Simulation summary

| compound | space group | system | theory | remark | result |
|---|---|---|---|---|---|
| La2Ir3Hg intermetallic | R-3m, No. 166 | - | PET-MAD-S 1.6 (machine-learned potential) | - | enthalpy of formation -0.5 eV atom⁻¹ |
| lead tantalum ruthenium oxide Pb2TaRuO6 | R-3, No. 148 | substitutional Ga on the Pb site (Ga_Pb), 1 in 6 | r2SCAN | - | DOS near EF (about ±0.4 eV) 0.269 states/eV per atom; spin polarization near the Fermi level -93.92 %; total spin magnetic moment of the cell 4 μ_B; largest atomic spin magnetic moment 0.896 μ_B |
| Sb6Se2Te7 | Cm, No. 8 | neutral missing Sb atom (v_Sb) (site 3 of 6), 45-atom cell | HSE06+D3(BJ) | - | calculated maximum gap around the Fermi energy 0.498 eV; calculated highest occupied to lowest unoccupied eigenvalue gap 0.000 eV |
| V2Al3 intermetallic | C2/m, No. 12 | - | optPBE-vdW | doubtful: the average over energy may be far from the value at the Fermi level itself, and can even change the other way | DOS near EF (about ±0.4 eV) 0.503 states/eV per atom |
| Y4Co4InGa intermetallic | P4/m, No. 83 | - | PET-OMat-S (machine-learned potential) | - | cell volume per atom 19 Å³ per atom |
| Ag2CuSiS4 | I-4 | neutral Cu vacancy, 32-atom cell | LDA | doubtful: the average over energy may be far from the value at the Fermi level itself, and can even change the other way | DOS near EF (about ±0.4 eV) 0.598 states/eV per atom |
| manganese cobalt boride MnCoB2 | Pmc21, No. 26 | (010) surface plane, 7.9 Å film | r2SCAN | - | workfunction 4.1 eV |
| titanium niobium aluminum nitride TiNbAlN | P-6m2, No. 187 | (11-20) surface plane, 7.5 Å film | HSE06 | - | workfunction 3.3 eV |